Relaxed structures from a DFT study of a free-standing 4.91 nm thick (110) film of Mo (Im-3m); 22 atomic layers

They can include metastable forms, forms that only their symmetry keeps from distorting, and reference structures, such as a clean host or a free molecule. Many lattices were held, and may come from another functional.

A film (22 Mo atoms), relaxed in PBEsol:
22
Lattice="2.7315 0 0 -0.9105 2.5753 0 0 0 61.8" pbc="T T F"
Mo 0.91 1.288 7.901
Mo 0 0 9.992
Mo 0.91 1.288 12.204
Mo 0 0 14.407
Mo 0.91 1.288 16.604
Mo 0 0 18.805
Mo 0.91 1.288 21.002
Mo 0 0 23.199
Mo 0.91 1.288 25.399
Mo 0 0 27.598
Mo 0.91 1.288 29.799
Mo 0 0 32.001
Mo 0.91 1.288 34.202
Mo 0 0 36.401
Mo 0.91 1.288 38.601
Mo 0 0 40.798
Mo 0.91 1.288 42.995
Mo 0 0 45.196
Mo 0.91 1.288 47.393
Mo 0 0 49.596
Mo 0.91 1.288 51.808
Mo 0 0 53.899

A film (22 Mo atoms), relaxed in r2SCAN:
22
Lattice="2.7315 0 0 -0.9105 2.5753 0 0 0 61.8" pbc="T T F"
Mo 0.91 1.288 7.631
Mo 0 0 9.754
Mo 0.91 1.288 11.997
Mo 0 0 14.226
Mo 0.91 1.288 16.451
Mo 0 0 18.675
Mo 0.91 1.288 20.898
Mo 0 0 23.123
Mo 0.91 1.288 25.346
Mo 0 0 27.568
Mo 0.91 1.288 29.79
Mo 0 0 32.01
Mo 0.91 1.288 34.232
Mo 0 0 36.454
Mo 0.91 1.288 38.677
Mo 0 0 40.902
Mo 0.91 1.288 43.125
Mo 0 0 45.349
Mo 0.91 1.288 47.574
Mo 0 0 49.803
Mo 0.91 1.288 52.046
Mo 0 0 54.169
